DFT results

At the DFT-HSE06 level, a disordered solid solution of Bi$_2$O$_2$Te$_{0.5}$Se$_{0.5}$ (I4/mmm, no. 139) (remark: The cell didn't keep the structure that is given, since the atoms of one kind of site moved 0.09 Å together, so its values are those of a distorted form) shows a gaps to the conduction edge at other points (zone-boundary point k = (0.5, 0.5, 0)) of 1.07 eV.
According to DFT-r2SCAN, tetragonal La$_2$RuIr$_3$P$_4$(100) (P$\bar{4}$m2, no. 115) (terminated by LaIr$_2$P$_2$ over LaRuIrP$_2$) has a work function of 3.95 eV.
At the r²SCAN+rVV10 level, tetragonal Mg$_2$TeS(001) (I$\bar{4}$2d, no. 122) (terminated by half a plane of Mg over TeS, from the bulk band edges) shows an ionization energy of 6.48 eV.
According to DFT-HSE06, monoclinic Ag$_2$MgSiSe$_3$S(001) (Cm, no. 8) (terminated by half a plane of Ag over Se, from the bulk band edges) has an ionization energy of 5.46 eV.